Computed values

[DFT (r2SCAN)] MgMoN2 (space group #166): ΔE_f = -0.80 eV atom⁻¹